Computed values

- rutile titania, Ga–H defect pair (Ga$_{\mathrm{Ti}}$–H$_{\mathrm{i}}$), C1-symmetric defect with net charge 0: RPBE at r²SCAN's lattice (remark: the perfect host has unstable modes in r2SCAN) length of the defect's H-O bond 0.982 Å, d(H···O) from the defect H to the closest acceptor it faces 2.088 Å
- rhombohedral perovskite lanthanum aluminum oxide, vacancy–H defect pair (V$_{\mathrm{Al}}$–H$_{\mathrm{i}}$), C1-symmetric defect with net charge -2: PBEsol at r²SCAN's lattice (remark: the structure changed as it relaxed) length of the defect's H-O bond 0.997 Å, d(H···O) from the defect H to the closest acceptor it faces 2.078 Å